We ran DD-r2SCANH on rhombohedral Ca₃H₄(CN₂) (R3̄m, no. 166) and found that its difference between the lowest direct and fundamental band gaps (E_dir − Eg) in DD-r2SCANH is 1.21 eV.
We ran DFT-r2SCAN on tetragonal Li₂MgPt₄Zn (I4₁/amd, no. 141) and found that its ΔEf is -0.69 eV/atom.
When monoclinic SbPO₄ (antimony phosphate) (P2₁/m, no. 11) is calculated with r2SCAN, averaged at 300 K, the average effective mass of holes is 1.04 m_0.
Experimentally, PrScO3 (Pnma) has a density of 5.965 g/cm³ (perovskite, from unit-cell volume). When perovskite praseodymium scandate is calculated with DFT (LDA), the crystallographic density Dx is 6.17 g cm⁻³.
When monoclinic BiHgSbS₄ (Cm, no. 8) is calculated with r2SCAN+rVV10, the atomic volume is 25.8 Å^3/atom.
When cubic NaW₂O₆ (Fm3̄m, no. 225) is calculated with DFT-r2SCAN, the ΔEf is -2.33 eV/atom.
We ran DFT-r2SCAN on tetragonal HfTaMo (I4mm, no. 107) and found that its total magnetic moment per atom is 0.00 μB per atom.
When tetragonal ZrNi₂Pt (I4/mmm, no. 139) is calculated with DFT-PBEsol, the ρel-ph (T = 300 K, lowest-resistivity direction) is 14.22 μΩ·cm, the ratio of the largest to the smallest principal resistivity is 1.56, the phonon contribution to the electrical resistivity at 77 K (Ziman formula) is 3.00 μΩ·cm, the phonon-limited temperature coefficient of resistivity α (300 K) is 0.36 % per K, the Drude scattering time τ at 300 K is 20.3 fs and the DFT-PBEsol intraband plasma frequency is 3.59 eV.
When orthorhombic Sc₂O₂ICl (Pmm2, no. 25) is calculated with r2SCAN+D4, the DOS effective mass of electrons mde is 3.24 m_0, the smallest splitting between the lowest and next conduction bands near the conduction band minimum is 0.32 eV, the m*e along the lightest axis is 0.78 m_0, the energy separation to the next conduction band at the CBM is 0.40 eV, the m*_DOS,h is 2.76 m_0 and the smallest energy separation to the next band among states near the valence band maximum is 1.74 eV.
When NaLaGeSe4 (Ama2) is calculated with DFT-HSE06, the theoretical minimum direct band gap is 2.21 eV.
When cubic BaSrPd (P2₁3, no. 198) is calculated with r2SCAN+rVV10, the total magnetic moment per atom is 0.00 μB per atom.
When Zr4Te3S (P-6m2) is calculated with DFT-r2SCAN, the atomic volume is 22.7 Å^3/atom.
We ran DFT-r2SCAN on tetragonal ScSbO₄ (I4₁md, no. 109) and found that its ΔEf is -2.53 eV/atom.
We ran DFT-PBEsol on hexagonal KBa₄Zn₂Al₃Bi (P6̄m2, no. 187) and found that its total magnetic moment per atom is 0.00 μB per atom.
We ran DFT-r2SCAN on CsCl-type YMg and found that its lowest principal value of ρe-ph at 300 K from the r2SCAN functional is 30.92 μΩ·cm.
When tetragonal Zn₃WN₄ (I4̄2m, no. 121) is calculated with a calculation of effective masses (r2SCAN on LDA's structure, without spin-orbit coupling), the hole effective mass in the lightest direction is 1.15 m_0, the mh* along the heaviest direction is 1.75 m_0, the m*_DOS,h is 4.09 m_0, the splitting between the top two valence bands at the VBM is 1.11 eV, the smallest energy separation to the next band among states near the valence band maximum is 0.16 eV and the larger of the average electron and hole effective masses is 1.30 m_0.
We ran r2SCAN+rVV10 on tetragonal KLaO₂ (P4/nmm, no. 129) and found that its theoretical minimum direct band gap is 2.77 eV.
We ran DFT-r2SCAN on tetragonal Pd₅HgIn₄ (P4/mmm, no. 123) and found that its ΔEf is -0.50 eV/atom.
When tetragonal KYNi₂Te₄ (P4mm, no. 99) is calculated with r2SCAN+rVV10, for the best-conducting or the mean polarisation, the lowest plasmon resonance energy (max-conductivity or avg. polarization) is 15.82 eV.
In experiments on NO2 (solid, Im-3), the density is 1.979 g/cm³ (78 K). We ran r2SCAN+D4 on hexagonal NO₂ (nitrogen dioxide) (P6₃mc, no. 186) and found that its crystallographic density Dx is 1.97 g cm⁻³ and its energy relative to competing phases is 110 meV/atom.
We ran DFT-r2SCAN on orthorhombic YZr₂ (Cmcm, no. 63) and found that its atomic volume is 26.2 Å^3/atom.
When Rb2LiAlF6 (P63mc) is calculated with DFT-r2SCAN, the crystallographic density Dx is 3.91 g cm⁻³, the energy relative to competing phases is 7 meV/atom and the cohesive energy is 4.66 eV/atom.
When tetragonal RbScF₄ (P4/mmm, no. 123) is calculated with r2SCAN, of the electrons alone, at long wavelengths, the index of refraction is 1.440 and the linear birefringence is 0.011.
We ran vdW-DF-cx on KTa3S6 (P-62m) and found that its total magnetic moment per atom is 0.00 μB per atom.